Computed values

Ba3Cu3Sc4O12 (space group I4/mcm); DFT-r2SCAN; phonon contribution to the Helmholtz free energy (T = 50 K): 56 meV atom⁻¹; phonon contribution to the Helmholtz free energy (T = 100 K): 54 meV atom⁻¹; phonon contribution to the Helmholtz free energy (T = 200 K): 43 meV atom⁻¹; phonon contribution to the Helmholtz free energy (T = 298 K): 23 meV atom⁻¹; phonon contribution to the Helmholtz free energy (T = 600 K): -75 meV atom⁻¹; phonon contribution to the Helmholtz free energy (T = 1000 K): -261 meV atom⁻¹
BiAsO3 (space group P21/c); r2SCAN+rVV10; phonon contribution to the Helmholtz free energy (T = 50 K): 58 meV atom⁻¹; phonon contribution to the Helmholtz free energy (T = 100 K): 55 meV atom⁻¹; phonon contribution to the Helmholtz free energy (T = 200 K): 41 meV atom⁻¹; phonon contribution to the Helmholtz free energy (T = 298 K): 19 meV atom⁻¹; phonon contribution to the Helmholtz free energy (T = 600 K): -86 meV atom⁻¹; phonon contribution to the Helmholtz free energy (T = 1000 K): -282 meV atom⁻¹
C12H24INaO6 (space group R-3); r2SCAN+rVV10; phonon contribution to the Helmholtz free energy (T = 50 K): 230 meV atom⁻¹; phonon contribution to the Helmholtz free energy (T = 100 K): 228 meV atom⁻¹; phonon contribution to the Helmholtz free energy (T = 200 K): 223 meV atom⁻¹; phonon contribution to the Helmholtz free energy (T = 298 K): 214 meV atom⁻¹; phonon contribution to the Helmholtz free energy (T = 600 K): 170 meV atom⁻¹; phonon contribution to the Helmholtz free energy (T = 1000 K): 77 meV atom⁻¹
Mn2VO6 (space group P42/mnm); r2SCAN+U; phonon contribution to the Helmholtz free energy (T = 50 K): 78 meV atom⁻¹; phonon contribution to the Helmholtz free energy (T = 100 K): 78 meV atom⁻¹; phonon contribution to the Helmholtz free energy (T = 200 K): 73 meV atom⁻¹; phonon contribution to the Helmholtz free energy (T = 298 K): 62 meV atom⁻¹; phonon contribution to the Helmholtz free energy (T = 600 K): -6 meV atom⁻¹; phonon contribution to the Helmholtz free energy (T = 1000 K): -150 meV atom⁻¹
Mo3Sb7 (molybdenum antimonide) (space group Im-3m); DFT-r2SCAN; phonon contribution to the Helmholtz free energy (T = 50 K): 25 meV atom⁻¹; phonon contribution to the Helmholtz free energy (T = 100 K): 21 meV atom⁻¹; phonon contribution to the Helmholtz free energy (T = 200 K): -2 meV atom⁻¹; phonon contribution to the Helmholtz free energy (T = 298 K): -35 meV atom⁻¹; phonon contribution to the Helmholtz free energy (T = 600 K): -182 meV atom⁻¹; phonon contribution to the Helmholtz free energy (T = 1000 K): -437 meV atom⁻¹
BiScS3 (space group P21/m); r2SCAN+rVV10; phonon contribution to the Helmholtz free energy (T = 50 K): 34 meV atom⁻¹; phonon contribution to the Helmholtz free energy (T = 100 K): 30 meV atom⁻¹; phonon contribution to the Helmholtz free energy (T = 200 K): 12 meV atom⁻¹; phonon contribution to the Helmholtz free energy (T = 298 K): -17 meV atom⁻¹; phonon contribution to the Helmholtz free energy (T = 600 K): -148 meV atom⁻¹; phonon contribution to the Helmholtz free energy (T = 1000 K): -380 meV atom⁻¹
NaBa3IrO6 (space group R-3c); DFT-r2SCAN; phonon contribution to the Helmholtz free energy (T = 50 K): 49 meV atom⁻¹; phonon contribution to the Helmholtz free energy (T = 100 K): 46 meV atom⁻¹; phonon contribution to the Helmholtz free energy (T = 200 K): 32 meV atom⁻¹; phonon contribution to the Helmholtz free energy (T = 298 K): 10 meV atom⁻¹; phonon contribution to the Helmholtz free energy (T = 600 K): -99 meV atom⁻¹; phonon contribution to the Helmholtz free energy (T = 1000 K): -301 meV atom⁻¹
InCr2VO6 (space group R3); r2SCAN+U; phonon contribution to the Helmholtz free energy (T = 50 K): 72 meV atom⁻¹; phonon contribution to the Helmholtz free energy (T = 100 K): 71 meV atom⁻¹; phonon contribution to the Helmholtz free energy (T = 200 K): 64 meV atom⁻¹; phonon contribution to the Helmholtz free energy (T = 298 K): 51 meV atom⁻¹; phonon contribution to the Helmholtz free energy (T = 600 K): -24 meV atom⁻¹; phonon contribution to the Helmholtz free energy (T = 1000 K): -178 meV atom⁻¹
bixbyite-type thulium sesquisulfide; DFT-r2SCAN; phonon contribution to the Helmholtz free energy (T = 50 K): 34 meV atom⁻¹; phonon contribution to the Helmholtz free energy (T = 100 K): 31 meV atom⁻¹; phonon contribution to the Helmholtz free energy (T = 200 K): 13 meV atom⁻¹; phonon contribution to the Helmholtz free energy (T = 298 K): -16 meV atom⁻¹; phonon contribution to the Helmholtz free energy (T = 600 K): -145 meV atom⁻¹; phonon contribution to the Helmholtz free energy (T = 1000 K): -375 meV atom⁻¹
Sr6MgRu2O12 (space group C2/m); DFT-r2SCAN; phonon contribution to the Helmholtz free energy (T = 50 K): 56 meV atom⁻¹; phonon contribution to the Helmholtz free energy (T = 100 K): 54 meV atom⁻¹; phonon contribution to the Helmholtz free energy (T = 200 K): 43 meV atom⁻¹; phonon contribution to the Helmholtz free energy (T = 298 K): 23 meV atom⁻¹; phonon contribution to the Helmholtz free energy (T = 600 K): -76 meV atom⁻¹; phonon contribution to the Helmholtz free energy (T = 1000 K): -264 meV atom⁻¹
TaCo2B4 (space group Immm); DFT-r2SCAN; phonon contribution to the Helmholtz free energy (T = 50 K): 83 meV atom⁻¹; phonon contribution to the Helmholtz free energy (T = 100 K): 82 meV atom⁻¹; phonon contribution to the Helmholtz free energy (T = 200 K): 76 meV atom⁻¹; phonon contribution to the Helmholtz free energy (T = 298 K): 65 meV atom⁻¹; phonon contribution to the Helmholtz free energy (T = 600 K): -4 meV atom⁻¹; phonon contribution to the Helmholtz free energy (T = 1000 K): -149 meV atom⁻¹
La6TeO12 (space group R-3); DFT-r2SCAN; phonon contribution to the Helmholtz free energy (T = 50 K): 54 meV atom⁻¹; phonon contribution to the Helmholtz free energy (T = 100 K): 52 meV atom⁻¹; phonon contribution to the Helmholtz free energy (T = 200 K): 41 meV atom⁻¹; phonon contribution to the Helmholtz free energy (T = 298 K): 20 meV atom⁻¹; phonon contribution to the Helmholtz free energy (T = 600 K): -79 meV atom⁻¹; phonon contribution to the Helmholtz free energy (T = 1000 K): -269 meV atom⁻¹
Ba3Sc2O5Se (space group P4/mmm); DFT-r2SCAN; phonon contribution to the Helmholtz free energy (T = 50 K): 46 meV atom⁻¹; phonon contribution to the Helmholtz free energy (T = 100 K): 43 meV atom⁻¹; phonon contribution to the Helmholtz free energy (T = 200 K): 28 meV atom⁻¹; phonon contribution to the Helmholtz free energy (T = 298 K): 3 meV atom⁻¹; phonon contribution to the Helmholtz free energy (T = 600 K): -112 meV atom⁻¹; phonon contribution to the Helmholtz free energy (T = 1000 K): -322 meV atom⁻¹
Ca2BN2Cl (space group Pnma); DFT-r2SCAN; phonon contribution to the Helmholtz free energy (T = 50 K): 74 meV atom⁻¹; phonon contribution to the Helmholtz free energy (T = 100 K): 72 meV atom⁻¹; phonon contribution to the Helmholtz free energy (T = 200 K): 62 meV atom⁻¹; phonon contribution to the Helmholtz free energy (T = 298 K): 43 meV atom⁻¹; phonon contribution to the Helmholtz free energy (T = 600 K): -49 meV atom⁻¹; phonon contribution to the Helmholtz free energy (T = 1000 K): -224 meV atom⁻¹
Ag4(SO4)Te (space group P213); DFT-r2SCAN; phonon contribution to the Helmholtz free energy (T = 50 K): 54 meV atom⁻¹; phonon contribution to the Helmholtz free energy (T = 100 K): 48 meV atom⁻¹; phonon contribution to the Helmholtz free energy (T = 200 K): 27 meV atom⁻¹; phonon contribution to the Helmholtz free energy (T = 298 K): -4 meV atom⁻¹; phonon contribution to the Helmholtz free energy (T = 600 K): -137 meV atom⁻¹; phonon contribution to the Helmholtz free energy (T = 1000 K): -367 meV atom⁻¹
Y2MgTe4 (space group C2/m); r2SCAN+rVV10; phonon contribution to the Helmholtz free energy (T = 50 K): 21 meV atom⁻¹; phonon contribution to the Helmholtz free energy (T = 100 K): 15 meV atom⁻¹; phonon contribution to the Helmholtz free energy (T = 200 K): -11 meV atom⁻¹; phonon contribution to the Helmholtz free energy (T = 298 K): -48 meV atom⁻¹; phonon contribution to the Helmholtz free energy (T = 600 K): -207 meV atom⁻¹; phonon contribution to the Helmholtz free energy (T = 1000 K): -478 meV atom⁻¹
KFeH4P4O14 (space group P-1); r2SCAN+U+rVV10; phonon contribution to the Helmholtz free energy (T = 50 K): 127 meV atom⁻¹; phonon contribution to the Helmholtz free energy (T = 100 K): 126 meV atom⁻¹; phonon contribution to the Helmholtz free energy (T = 200 K): 119 meV atom⁻¹; phonon contribution to the Helmholtz free energy (T = 298 K): 107 meV atom⁻¹; phonon contribution to the Helmholtz free energy (T = 600 K): 42 meV atom⁻¹; phonon contribution to the Helmholtz free energy (T = 1000 K): -90 meV atom⁻¹
Mn3PtS8 (space group R-3m); r2SCAN+rVV10; phonon contribution to the Helmholtz free energy (T = 50 K): 45 meV atom⁻¹; phonon contribution to the Helmholtz free energy (T = 100 K): 43 meV atom⁻¹; phonon contribution to the Helmholtz free energy (T = 200 K): 31 meV atom⁻¹; phonon contribution to the Helmholtz free energy (T = 298 K): 9 meV atom⁻¹; phonon contribution to the Helmholtz free energy (T = 600 K): -97 meV atom⁻¹; phonon contribution to the Helmholtz free energy (T = 1000 K): -297 meV atom⁻¹
SrCaW2O8 (space group I-4m2); DFT-r2SCAN; phonon contribution to the Helmholtz free energy (T = 50 K): 65 meV atom⁻¹; phonon contribution to the Helmholtz free energy (T = 100 K): 62 meV atom⁻¹; phonon contribution to the Helmholtz free energy (T = 200 K): 49 meV atom⁻¹; phonon contribution to the Helmholtz free energy (T = 298 K): 27 meV atom⁻¹; phonon contribution to the Helmholtz free energy (T = 600 K): -76 meV atom⁻¹; phonon contribution to the Helmholtz free energy (T = 1000 K): -267 meV atom⁻¹
CaBiCuS3 (space group P21/m); DFT-r2SCAN; phonon contribution to the Helmholtz free energy (T = 50 K): 28 meV atom⁻¹; phonon contribution to the Helmholtz free energy (T = 100 K): 24 meV atom⁻¹; phonon contribution to the Helmholtz free energy (T = 200 K): 2 meV atom⁻¹; phonon contribution to the Helmholtz free energy (T = 298 K): -30 meV atom⁻¹; phonon contribution to the Helmholtz free energy (T = 600 K): -172 meV atom⁻¹; phonon contribution to the Helmholtz free energy (T = 1000 K): -420 meV atom⁻¹
ScHBrCl (space group P63mc); r2SCAN+rVV10; phonon contribution to the Helmholtz free energy (T = 50 K): 78 meV atom⁻¹; phonon contribution to the Helmholtz free energy (T = 100 K): 76 meV atom⁻¹; phonon contribution to the Helmholtz free energy (T = 200 K): 63 meV atom⁻¹; phonon contribution to the Helmholtz free energy (T = 298 K): 43 meV atom⁻¹; phonon contribution to the Helmholtz free energy (T = 600 K): -54 meV atom⁻¹; phonon contribution to the Helmholtz free energy (T = 1000 K): -235 meV atom⁻¹
AgInGeS4 (space group I-4); r2SCAN+rVV10; phonon contribution to the Helmholtz free energy (T = 50 K): 37 meV atom⁻¹; phonon contribution to the Helmholtz free energy (T = 100 K): 32 meV atom⁻¹; phonon contribution to the Helmholtz free energy (T = 200 K): 12 meV atom⁻¹; phonon contribution to the Helmholtz free energy (T = 298 K): -18 meV atom⁻¹; phonon contribution to the Helmholtz free energy (T = 600 K): -152 meV atom⁻¹; phonon contribution to the Helmholtz free energy (T = 1000 K): -387 meV atom⁻¹
CaYAgTe2Se (space group Cmcm); r2SCAN+rVV10; phonon contribution to the Helmholtz free energy (T = 50 K): 20 meV atom⁻¹; phonon contribution to the Helmholtz free energy (T = 100 K): 13 meV atom⁻¹; phonon contribution to the Helmholtz free energy (T = 200 K): -14 meV atom⁻¹; phonon contribution to the Helmholtz free energy (T = 298 K): -54 meV atom⁻¹; phonon contribution to the Helmholtz free energy (T = 600 K): -218 meV atom⁻¹; phonon contribution to the Helmholtz free energy (T = 1000 K): -496 meV atom⁻¹
Li3LaAs2 (space group P-3m1); DFT-r2SCAN; phonon contribution to the Helmholtz free energy (T = 50 K): 41 meV atom⁻¹; phonon contribution to the Helmholtz free energy (T = 100 K): 38 meV atom⁻¹; phonon contribution to the Helmholtz free energy (T = 200 K): 22 meV atom⁻¹; phonon contribution to the Helmholtz free energy (T = 298 K): -3 meV atom⁻¹; phonon contribution to the Helmholtz free energy (T = 600 K): -122 meV atom⁻¹; phonon contribution to the Helmholtz free energy (T = 1000 K): -337 meV atom⁻¹
PH4Br (phosphonium bromide) (space group P4/nmm); r2SCAN+rVV10; phonon contribution to the Helmholtz free energy (T = 50 K): 170 meV atom⁻¹; phonon contribution to the Helmholtz free energy (T = 100 K): 168 meV atom⁻¹; phonon contribution to the Helmholtz free energy (T = 200 K): 157 meV atom⁻¹; phonon contribution to the Helmholtz free energy (T = 298 K): 141 meV atom⁻¹; phonon contribution to the Helmholtz free energy (T = 600 K): 69 meV atom⁻¹; phonon contribution to the Helmholtz free energy (T = 1000 K): -68 meV atom⁻¹
NbSb3O8 (space group Pc); DFT-r2SCAN; phonon contribution to the Helmholtz free energy (T = 50 K): 66 meV atom⁻¹; phonon contribution to the Helmholtz free energy (T = 100 K): 64 meV atom⁻¹; phonon contribution to the Helmholtz free energy (T = 200 K): 54 meV atom⁻¹; phonon contribution to the Helmholtz free energy (T = 298 K): 37 meV atom⁻¹; phonon contribution to the Helmholtz free energy (T = 600 K): -52 meV atom⁻¹; phonon contribution to the Helmholtz free energy (T = 1000 K): -226 meV atom⁻¹
KLiTmF5 (space group P21/c); DFT-r2SCAN; phonon contribution to the Helmholtz free energy (T = 50 K): 49 meV atom⁻¹; phonon contribution to the Helmholtz free energy (T = 100 K): 47 meV atom⁻¹; phonon contribution to the Helmholtz free energy (T = 200 K): 35 meV atom⁻¹; phonon contribution to the Helmholtz free energy (T = 298 K): 14 meV atom⁻¹; phonon contribution to the Helmholtz free energy (T = 600 K): -90 meV atom⁻¹; phonon contribution to the Helmholtz free energy (T = 1000 K): -286 meV atom⁻¹
CdRh2O4 (space group Fd-3m); DFT-r2SCAN; phonon contribution to the Helmholtz free energy (T = 50 K): 69 meV atom⁻¹; phonon contribution to the Helmholtz free energy (T = 100 K): 68 meV atom⁻¹; phonon contribution to the Helmholtz free energy (T = 200 K): 60 meV atom⁻¹; phonon contribution to the Helmholtz free energy (T = 298 K): 44 meV atom⁻¹; phonon contribution to the Helmholtz free energy (T = 600 K): -38 meV atom⁻¹; phonon contribution to the Helmholtz free energy (T = 1000 K): -202 meV atom⁻¹
coesite (silicon dioxide) (space group C2/c); DFT-r2SCAN; phonon contribution to the Helmholtz free energy (T = 50 K): 105 meV atom⁻¹; phonon contribution to the Helmholtz free energy (T = 100 K): 105 meV atom⁻¹; phonon contribution to the Helmholtz free energy (T = 200 K): 99 meV atom⁻¹; phonon contribution to the Helmholtz free energy (T = 298 K): 88 meV atom⁻¹; phonon contribution to the Helmholtz free energy (T = 600 K): 26 meV atom⁻¹; phonon contribution to the Helmholtz free energy (T = 1000 K): -106 meV atom⁻¹
La2ZnPdO6 (space group P21/c); DFT-r2SCAN; phonon contribution to the Helmholtz free energy (T = 50 K): 56 meV atom⁻¹; phonon contribution to the Helmholtz free energy (T = 100 K): 54 meV atom⁻¹; phonon contribution to the Helmholtz free energy (T = 200 K): 43 meV atom⁻¹; phonon contribution to the Helmholtz free energy (T = 298 K): 24 meV atom⁻¹; phonon contribution to the Helmholtz free energy (T = 600 K): -73 meV atom⁻¹; phonon contribution to the Helmholtz free energy (T = 1000 K): -259 meV atom⁻¹
double perovskite YNMO; r2SCAN+U; phonon contribution to the Helmholtz free energy (T = 50 K): 66 meV atom⁻¹; phonon contribution to the Helmholtz free energy (T = 100 K): 65 meV atom⁻¹; phonon contribution to the Helmholtz free energy (T = 200 K): 58 meV atom⁻¹; phonon contribution to the Helmholtz free energy (T = 298 K): 43 meV atom⁻¹; phonon contribution to the Helmholtz free energy (T = 600 K): -39 meV atom⁻¹; phonon contribution to the Helmholtz free energy (T = 1000 K): -202 meV atom⁻¹
orthorhombic BaF2 (space group Pnma); DFT-r2SCAN; phonon contribution to the Helmholtz free energy (T = 50 K): 32 meV atom⁻¹; phonon contribution to the Helmholtz free energy (T = 100 K): 29 meV atom⁻¹; phonon contribution to the Helmholtz free energy (T = 200 K): 10 meV atom⁻¹; phonon contribution to the Helmholtz free energy (T = 298 K): -19 meV atom⁻¹; phonon contribution to the Helmholtz free energy (T = 600 K): -151 meV atom⁻¹; phonon contribution to the Helmholtz free energy (T = 1000 K): -385 meV atom⁻¹